First-principles data

In3GaP2Sb2 (Cm), at 2 GPa | r2SCAN meta-GGA | longest In–neighbour distance in the first coordination sphere: 2.782 Å | volumetric change: -3.295 %
InGa$_2$BSb$_3$P (Cm, No. 8), -1% biaxial strain in the (010) plane | r2SCAN meta-GGA | longest In–neighbour distance in the first coordination sphere: 2.726 Å | out-of-plane strain normal to (010): 0.757 %
Ga$_2$InAsSb$_2$ (Imm2, No. 44) | r2SCAN meta-GGA | longest In–neighbour distance in the first coordination sphere: 2.790 Å
AgZn$_3$InS$_5$ (P1, No. 1), at 3 GPa | r2SCAN meta-GGA | longest In–neighbour distance in the first coordination sphere: 2.484 Å | volumetric change: -3.842 %
In2TeS (Pmn21), +2.4% uniaxial strain along [001] | DFT (PBEsol) | longest In–neighbour distance in the first coordination sphere: 2.894 Å | strain averaged over the two transverse directions: -1.269 %
CdInGaSe$_2$Te$_2$ (C2, No. 5), at 2 GPa | r2SCAN meta-GGA | longest In–neighbour distance in the first coordination sphere: 2.770 Å | volumetric change: -5.531 %
ZnPt$_2$In (Pmm2, No. 25), -0.5% biaxial strain in the (010) plane | r2SCAN meta-GGA | longest In–neighbour distance in the first coordination sphere: 3.081 Å | out-of-plane strain normal to (010): 0.547 %
ordered In$_{0.25}$Ga$_{0.5}$Al$_{0.25}$As (Pmm2, No. 25) | HSE06 hybrid DFT | longest In–neighbour distance in the first coordination sphere: 2.610 Å